DFT results

* Ba₄AgAu₃Sb₄ (#5): r2SCAN+SOC (remark: doubtful: it includes the strain energy of another functional's geometry) ΔH_mix relative to BaAgSb (I41md) and BaAuSb (I41md) 1.487 meV atom⁻¹